First-principles data

At the LDA level, Vac_W^{0} in W2MoN3 (tungsten molybdenum nitride) (P-6m2, no. 187) (+2% biaxial (0001) strain, 24-atom supercell, elemental reference states) (remark: doubtful: it includes the strain energy of another functional's geometry) shows a defect formation energy of -0.73 eV.
At the r²SCAN level, Vac_Yb^{0} in YbC6 (ytterbium carbide) (P63/mmc, no. 194) (carbon-rich, 56 atoms/cell) (remark: doubtful) shows a defect formation energy of -0.29 eV.